- GaInAs2 in No. 156: PET-MAD-S 1.6+D3(BJ) (machine-learned potential) lowest optical phonon at the zone centre (negative if imaginary) 52.57 cm⁻¹
- Au2PdPt in No. 10: SevenNet-0 (machine-learned potential) lowest optical phonon at the zone centre (negative if imaginary) 40.48 cm⁻¹
- InBN2 in P-6m2: DFT (PBE) lowest optical phonon at the zone centre (negative if imaginary) -668.4 cm⁻¹
- MgSiNSb in P3m1: revPBE lowest optical phonon at the zone centre (negative if imaginary) 122.2 cm⁻¹
- Cd2SSe in No. 123, ε = +1.6% along [001], all other strain components zero: PBEsol+D3 lowest optical phonon at the zone centre (negative if imaginary) 41.17 cm⁻¹
- GeSi2O6 in No. 5: DFT (PBE) lowest optical phonon at the zone centre (negative if imaginary) 114.0 cm⁻¹, mean electronic relative permittivity 2.617, long-wavelength refractive index (mean over directions) 1.618
- ZnMgO2 in No. 65, -0.8% (001) biaxial strain: r2SCAN meta-GGA lowest optical phonon at the zone centre (negative if imaginary) 64.41 cm⁻¹
- InScN2 in No. 123: PBE+D3(BJ)-ATM lowest optical phonon at the zone centre (negative if imaginary) 150.2 cm⁻¹
- CdI2-type HfSe2: rev-vdW-DF2 lowest optical phonon at the zone centre (negative if imaginary) 95.78 cm⁻¹
- NiAs-type NiTe in No. 194, +0.5% (0001) biaxial strain: DFT (PBEsol) lowest optical phonon at the zone centre (negative if imaginary) 94.26 cm⁻¹
- ScY in No. 187: DFT (PBE) lowest optical phonon at the zone centre (negative if imaginary) 111.6 cm⁻¹
- PdLi2O2 in No. 71: PET-OMat-S (machine-learned potential) lowest optical phonon at the zone centre (negative if imaginary) 208.0 cm⁻¹